Calculated properties

rev-vdW-DF2 gives Mo2GeSi3 in Amm2, No. 38 a V/N of 14.1 Å3/atom. r2SCAN predicts that Rh2MoW3 in Fmm2, No. 42 has a V/N of 15.7 Å3/atom.